Calculated properties

Calculations on an unsupported (010) nanosheet comprising 6 cationic layers of antipolar Pbca-Hf0.5Zr0.5O2 (indexed with a = 10.0 Å, b = 5.2 Å, c = 5.1 Å, Hf and Zr on alternating planes, each surface with 2 NH in place of O per 51 Å²) with r²SCAN+rVV10 (remark: not checked against measurements; the bare film is only metastable) yield an E_sub per O replaced by NH (referenced to the clean slab, NH3 consumed, H2O formed, negative if favored) of 0.906 eV.

Calculations on a Pca2_1 ZrO2 (101) slab in vacuum (8 cation layers) (polarization along c, 1 NH2⁻ adsorbed on the positive surface and 1 H⁺ on the negative surface per 37 Å² cell) with PBEsol on r²SCAN+rVV10 geometries (remark: not checked against measurements; the bare film is only metastable) yield a formation energy per pair of surface charges from the clean film and NH3 (negative when energetically favoured) of -2.307 eV.

Calculations on an unsupported (001) nanosheet comprising 6 cationic layers of antipolar Pbca-HfO2 (orientation given for a 10.0 × 5.2 × 5.0 Å bulk cell, each surface with 2 NH in place of 2 O per 52 Å²) with r²SCAN on r²SCAN+rVV10 geometries (remark: not checked against measurements; the bare film is only metastable) yield an E_sub per O replaced by NH (referenced to the clean slab, NH3 consumed, H2O formed, negative if favored) of 0.692 eV.